Computed values

DFT (r2SCAN) predicts that a H_{i} center in zinc aluminate spinel (remark: in a cell of 28 atoms) has a binding energy of a single interstitial H atom of -3.01 eV and a relaxation volume Ω_rel of an interstitial hydrogen atom of 3.1 Å3.
DFT (r2SCAN) predicts that a H_{i} center in Ni4Cu2Be3Si3 in P2_1, no. 4 has a binding energy of a single interstitial H atom of -0.68 eV, a relaxation volume Ω_rel of an interstitial hydrogen atom of 3.2 Å3 and a change in total magnetic moment of the cell on adding one H atom of 0.00 μB.
DFT (r2SCAN) gives a H_{i} center in alumotantite (aluminum tantalate) (remark: may include the filling of a band) a binding energy of a single interstitial H atom of -1.58 eV.
DFT (r2SCAN) gives interstitial H in CsZr3Se6 in P-31m a binding energy of a single interstitial H atom of -0.35 eV, a relaxation volume Ω_rel of an interstitial hydrogen atom of 5.7 Å3 and a change in total magnetic moment of the cell on adding one H atom of 1 μB.
DFT (r2SCAN) gives a H_{i} center in NaSr7Ti8N16 in P4mm, no. 99 a binding energy of a single interstitial H atom of 1.47 eV, a relaxation volume Ω_rel of an interstitial hydrogen atom of 1.7 Å3 and a change in total magnetic moment of the cell on adding one H atom of 0.00 μB.
DFT (r2SCAN) predicts that a H_{i} center in ErLuNi in Pnma, no. 62 (remark: 4f moments left out) has a binding energy of a single interstitial H atom of 0.85 eV, a relaxation volume Ω_rel of an interstitial hydrogen atom of 2.1 Å3 and a change in total magnetic moment of the cell on adding one H atom of 0.00 μB.
DFT (r2SCAN) gives a H_{i} center in Ir3Be2Si in P-3m1, no. 164 a binding energy of a single interstitial H atom of -1.22 eV, a relaxation volume Ω_rel of an interstitial hydrogen atom of 3.0 Å3 and a change in total magnetic moment of the cell on adding one H atom of 0.00 μB.
DFT (r2SCAN) predicts that a H_{i} center in Zr14N19 in C2/m, no. 12 has a binding energy of a single interstitial H atom of 2.05 eV, a relaxation volume Ω_rel of an interstitial hydrogen atom of 1.9 Å3 and a change in total magnetic moment of the cell on adding one H atom of 0.00 μB.
r2SCAN+rVV10 gives interstitial H in HgTe in F-43m a binding energy of a single interstitial H atom of -1.16 eV, a relaxation volume Ω_rel of an interstitial hydrogen atom of -1.5 Å3 and a change in total magnetic moment of the cell on adding one H atom of 0.00 μB.
DFT (r2SCAN) predicts that a H_{i} center in Pt3AgSn4 in P6_3/mmc, no. 194 has a binding energy of a single interstitial H atom of -0.85 eV, a relaxation volume Ω_rel of an interstitial hydrogen atom of 4.7 Å3 and a change in total magnetic moment of the cell on adding one H atom of 0.00 μB.
DFT (r2SCAN) gives interstitial H in MnFeGe in P-62m a binding energy of a single interstitial H atom of -0.19 eV, a relaxation volume Ω_rel of an interstitial hydrogen atom of 2.0 Å3 and a change in total magnetic moment of the cell on adding one H atom of -0.80 μB.
r2SCAN+rVV10 gives a H_{i} center in SrBi3 in Pm-3m, no. 221 a binding energy of a single interstitial H atom of -0.82 eV, a relaxation volume Ω_rel of an interstitial hydrogen atom of 8.5 Å3 and a change in total magnetic moment of the cell on adding one H atom of 0.00 μB.
DFT (r2SCAN) predicts that a H_{i} center in Ba6Y6RhPd24Zn8 in Amm2, no. 38 has a binding energy of a single interstitial H atom of 1.22 eV, a relaxation volume Ω_rel of an interstitial hydrogen atom of -5.5 Å3 and a change in total magnetic moment of the cell on adding one H atom of 0.00 μB.
DFT (r2SCAN) gives a H_{i} center in Ni2Pd4Pt3 in I4mm, no. 107 a binding energy of a single interstitial H atom of 0.09 eV, a relaxation volume Ω_rel of an interstitial hydrogen atom of 3.6 Å3, a change in total magnetic moment of the cell on adding one H atom of -0.67 μB and a loss of net moment upon insertion of a single hydrogen atom of 0.67 μB.
DFT (r2SCAN) gives interstitial H in Ru4ZnSi3 in Im-3m a binding energy of a single interstitial H atom of -0.79 eV, a relaxation volume Ω_rel of an interstitial hydrogen atom of 5.5 Å3 and a change in total magnetic moment of the cell on adding one H atom of 0.00 μB.
DFT (r2SCAN) gives interstitial H in YAlO3 in Pnma a binding energy of a single interstitial H atom of -3.48 eV, a relaxation volume Ω_rel of an interstitial hydrogen atom of 3.4 Å3 and a change in total magnetic moment of the cell on adding one H atom of 1 μB.
DFT (r2SCAN) predicts that a H_{i} center in Li3Pr3W2O12 in Ia-3d, no. 230 (remark: 4f moments left out) has a binding energy of a single interstitial H atom of -1.03 eV, a relaxation volume Ω_rel of an interstitial hydrogen atom of 4.3 Å3 and a change in total magnetic moment of the cell on adding one H atom of 1 μB.
DFT (r2SCAN) gives a H_{i} center in YCo4Ga in Cmmm, no. 65 a binding energy of a single interstitial H atom of 0.29 eV, a relaxation volume Ω_rel of an interstitial hydrogen atom of 2.7 Å3, a change in total magnetic moment of the cell on adding one H atom of 0.09 μB and a loss of net moment upon insertion of a single hydrogen atom of -0.09 μB.
DFT (r2SCAN) gives interstitial H in epsilon-Cu3Sn in Pmmn a binding energy of a single interstitial H atom of -0.79 eV, a relaxation volume Ω_rel of an interstitial hydrogen atom of 4.1 Å3 and a change in total magnetic moment of the cell on adding one H atom of 0.00 μB.
DFT (r2SCAN) gives a H_{i} center in Hf3TaMo4C8 in P6_3/mmc, no. 194 a binding energy of a single interstitial H atom of -1.33 eV and a relaxation volume Ω_rel of an interstitial hydrogen atom of 2.5 Å3.
DFT (r2SCAN) predicts that a H_{i} center in TiFe5Al2 in P4/mmm, no. 123 has a binding energy of a single interstitial H atom of -0.16 eV, a relaxation volume Ω_rel of an interstitial hydrogen atom of 3.5 Å3, a change in total magnetic moment of the cell on adding one H atom of 1 μB and a loss of net moment upon insertion of a single hydrogen atom of -1.00 μB.
DFT (r2SCAN) predicts that a H_{i} center in Ta4MoC5 in P6_3/mmc, no. 194 has a binding energy of a single interstitial H atom of -1.61 eV, a relaxation volume Ω_rel of an interstitial hydrogen atom of 2.4 Å3 and a change in total magnetic moment of the cell on adding one H atom of 0.00 μB.
DFT (r2SCAN) gives interstitial H in ErScNi in Pm a binding energy of a single interstitial H atom of 0.92 eV and a relaxation volume Ω_rel of an interstitial hydrogen atom of 1.8 Å3.
DFT (r2SCAN) predicts that a H_{i} center in LaTh3Al8 in Pmmn, no. 59 has a binding energy of a single interstitial H atom of 0.99 eV, a relaxation volume Ω_rel of an interstitial hydrogen atom of 1.8 Å3 and a change in total magnetic moment of the cell on adding one H atom of -0.72 μB.